Simulation summary

Ge(100)-p(2×2) (clean, buckled dimers), surface Ge atom (bonded to 3 Ge, and to Si of the adsorbate; 0.5 Å below the adsorbate-free surface's top heavy atom) beside reacted Si2Cl6 (split into Cl5Si2 (on Ge) and Cl (on Ge)), adsorbate coverage of 0.78 per nm² by r2SCAN on r2SCAN+rVV10 geometries (remark: other products may be lower) → Ge Bader charge (ground state) -0.08 e, Ge Bader charge (core-hole state, incl. hole charge) -0.56 e